Crystal & Space group & Method & Remark & Result \\
\hline
ZrNbNi & P2$_1$/m, #11 & r²SCAN & - & ε″ (interband, 0.5 eV) 73; ε″ (interband, 0.75 eV) 56; ε″ (interband, 1 eV) 57; ε″ (interband, 1.25 eV) 47; ε″ (interband, 1.5 eV) 39; ε″ (interband, 2 eV) 26 \\
Rb$_2$Li$_2$HfTe$_4$ & C222, #21 & r2SCAN+rVV10 & - & energy separation ΔE to the next valence band 0.83 eV \\
LaMg$_4$Rh$_2$ & P4$_2$/mnm, #136 & r²SCAN & - & bare conduction-electron plasma energy E$_p$ 3.81 eV; minimum unscreened plasma energy over polarizations 3.58 eV; lowest bulk plasmon energy 11.07 eV; Q$_{LSP}$ (−ε′/ε″) at 633 nm 0.52; solar absorptance of an opaque sample 34 %; luminous transmittance of a 10 nm thick film 26 % \\
Ta$_4$Nb$_4$Pt & I4/mmm, #139 & r²SCAN & - & bare conduction-electron plasma energy E$_p$ 5.11 eV; minimum unscreened plasma energy over polarizations 4.70 eV; lowest bulk plasmon energy 13.71 eV; Q$_{LSP}$ (−ε′/ε″) at 633 nm 0.32; solar absorptance of an opaque sample 33 %; luminous transmittance of a 10 nm thick film 19 % \\
RbAuS & Cmcm, #63 & r2SCAN+rVV10 & - & effective hole mass along the crystallographic c axis 0.58 m_e; effective hole mass parallel to a 1.4 m_e; hole mass along the b-axis 3.4 m_e \\
Ca3Dy2UN6 & C2/m & r²SCAN & - & electron effective mass m* 4.00 m_e \\
Mg11Ag4Zn9 & Cmmm & r²SCAN & - & density of states at the Fermi level 0.28 per eV per atom \\
SrZn$_4$Si$_3$ & P4/mmm, #123 & r²SCAN & metallic, and in good metals electrons carry most of the heat & ratio of bulk to shear moduli (K/G) 1.80; longitudinal sound velocity 5.15 km/s; transverse sound velocity 2.91 km/s; v$_m$ 3.24 km/s; T$_D$ 367 K; minimum lattice thermal conductivity 0.89 W m-1 K-1 \\